DFT results

CdHgZn$_{2}$S$_{4}$ [P$\bar{4}$2m], +3.6% [110]/[001] shear strain
functional: PBEsol
energy relative to the unstrained cell: 2.989 meV/atom
shear stress: 1.213 GPa

ScIn3N4 [P-43m]
functional: MACE-MPA-0 (machine-learned potential)
formation energy: -0.4 eV per atom

Al$_{2}$TeS$_{2}$ [Cc]
functional: r2SCAN+D3(BJ)
hole mass (harmonic mean over directions): 0.918 m_e

CdZnAlIn$_{3}$O$_{8}$ [R3m]
functional: r2SCAN
highest zone-centre vibration of the computed cell: 680.5 cm⁻¹

monobromosilane [Cmc2$_{1}$], P = 4 GPa
functional: HSE06+D3
lattice constant a: 6.521 Å
lattice constant b: 5.236 Å
density: 2.685 g/cm³
mean distance to the nearest neighbour: 1.619 Å

Ti$_{3}$Pd$_{5}$ [P4/mmm]
functional: BEEF-vdW
density of states within about 0.2 eV of the Fermi level: 0.804 states/eV per atom

ZrCuIn [F$\bar{4}$3m]
functional: HSEsol
Poisson's ratio (Hill average): 0.263
longitudinal speed of sound in a polycrystal: 5.113 km/s
transverse speed of sound in a polycrystal: 2.899 km/s
elastic Debye temperature: 357.6 K

ScTiAl6 [Fm-3m]
functional: PET-OMAD-S (machine-learned potential)
bulk modulus: 92 GPa

CaFI [P4/nmm]
functional: AK13
mean electronic relative permittivity: 3.122
long-wavelength refractive index (mean over directions): 1.767
birefringence (extraordinary less ordinary index): -0.150

Au$_{2}$AgCu [P4/mmm]
functional: PET-MAD-S 1.6 (machine-learned potential)
remark: without LO-TO splitting
highest zone-center phonon frequency: 186 cm⁻¹

gadolinium(III) oxide [R$\bar{3}$c]
functional: TASK
largest spin moment on one atom: 6.745 μB

CsRb$_{2}$Na$_{3}$Bi$_{2}$ [R$\bar{3}$m]
functional: HSE06
density: 3.592 g/cm³
mean distance to the nearest neighbour: 3.405 Å
lattice constant a: 6.879 Å
lattice constant c: 26.76 Å
mean distance from the Bi site to its 3 nearest neighbours: 3.091 Å

half-Heusler MgCuSb [F-43m]
functional: WC
density of states within about 0.4 eV of the Fermi level: 0.131 states/eV per atom

Mg$_{3}$Hg$_{3}$Zn$_{2}$O$_{8}$ [P4mm], in the unit cell of Mg$_{3}$Cd$_{3}$Zn$_{2}$O$_{8}$
functional: optB88-vdW+U
density of states within about 0.4 eV of the Fermi level: 0.080 states/eV per atom

As$_{4}$Se$_{4}$I$_{3}$Br [Cm]
functional: LDA
mean electron effective mass: 0.20 electron masses

O [Cmcm]
functional: HSE06+D3
calculated smallest direct gap: 2.274 eV